DFT results

Formula & Space group & Case & Theory & Remark & Result \\
\hline
cubic Fe$_9$S$_8$ & Fm$\bar{3}$m, #225 & - & SevenNet-l3i5 (machine-learned potential) & - & shear modulus (Hill average) 10.35 GPa; Young's modulus (Hill average) 30.38 GPa; elastic constant C11 190.2 GPa; elastic constant C12 138.2 GPa; elastic constant C44 4.95 GPa; highest zone-centre vibration of the computed cell 411.4 cm⁻¹ \\
orthorhombic CsRbS$_2$ & Imm2, #44 & selenium-for-sulfur substitution (Se$_{\mathrm{S}}$), 12.5% Se doping & M08-SO & - & computed widest gap near the Fermi level 4.022 eV; computed gap between filled and empty levels 4.022 eV \\
cubic CaTl$_3$ & Pm$\bar{3}$m, #221 & (311) face, 8.6 Å thick film & vdW-DF-C09 & doubtful & density of states within about 0.2 eV of the Fermi level 0.522 states/eV per atom \\
tetragonal ZrVF$_6$ & I4/mmm, #139 & - & r²SCAN & - & largest spin moment on one atom 2.650 μB \\
L12 TaCo$_3$ & Pm$\bar{3}$m, #221 & sodium-for-tantalum substitution (Na$_{\mathrm{Ta}}$), 1 of 8 replaced & optPBE-vdW & - & substitution energy 4.42 eV \\
hexagonal HfZr$_6$In & P$\bar{6}$m2, #187 & tantalum-for-zirconium substitution (Ta$_{\mathrm{Zr}}$) (site 1 of 2), 16.7% Ta doping & revTPSS & - & density of states within about 0.4 eV of the Fermi level 1.038 states/eV per atom \\
TaAl2C2 & P63/mmc & neutral B interstitial, 40-atom cell, from the pure elements & GGA-PBEsol & - & defect formation energy 1.68 eV \\
monoclinic Sn$_3$GeO$_5$ & P2$_1$, #4 & - & M08-HX & - & computed widest gap near the Fermi level 4.514 eV; computed gap between filled and empty levels 4.514 eV \\